| compound | space group | method | K0 [GPa] |
|---|---|---|---|
| Sr2Ca2Bi2S | I4/mmm | PET-MAD-S 1.6 (machine-learned potential) | 35 |
| Sn3Te2S2 | C2/m | PET-OMAD-S (machine-learned potential) | 30 |
| BaMnRhP2 | I-4m2 | DFT (PBEsol) | 94 |
| ordered Mo0.5W1.5S3 | Pm | SevenNet-l3i5 (machine-learned potential) | 96 |
| Cs2MgBr3Cl | Immm | revPBE0 | 12 |
| Ta3Cr | P4/mmm | MACE-MPA-0 (machine-learned potential) | 230 |
| H3SBr | R3m | rev-vdW-DF2 | 16 |
| FePt4Pd | P4/mmm | DFT (PBEsol) | 251 |
| Hf4Ta4Ga3Si | P2 | PET-OMat-S (machine-learned potential) | 150 |
| VW3B8 | P6/mmm | MACE-MPA-0 (machine-learned potential) | 285 |
| Ti6MoCo5 | Immm | DFT (PBEsol) | 186 |
| NiAuSn6 | R-3 | PET-OMat-S (machine-learned potential) | 58 |
| AgZnGa | P3m1 | r2SCAN meta-GGA | 86 |
| Zr3TiNi4Ge4 | P-43m | MACE-MPA-0+D3(BJ) (machine-learned potential) | 156 |
| TaNb5Mo6 | Immm | MACE-MPA-0 (machine-learned potential) | 257 |
| SrSn2Se3 | P-3m1 | DFT (PBEsol) | 52 |
| WSi4C5 | R3m | PET-MAD-S 1.6 (machine-learned potential) | 219 |
| CaCu3Si2Ge2O12 | C2/m | r2SCAN meta-GGA | 254 |
| Ti3Cu2O | P4132 | PET-OMat-S (machine-learned potential) | 158 |
| HfZr2PdNiCuAl3 | Pm | PET-OMat-S (machine-learned potential) | 125 |
| Sc4Ir2Si | R-3m | MACE-MPA-0 (machine-learned potential) | 106 |
| BaAgCuS2 | Cmme | DFT (PBEsol) | 61 |
| Rh3Ni | Fmmm | PET-OMat-S (machine-learned potential) | 235 |
| NaHgF3 | R3c | DFT (PBEsol) | 44 |